Ta2Se3 [P2_1/m] by r2SCAN+rVV10 → magnetic moment 0.0 μB/atom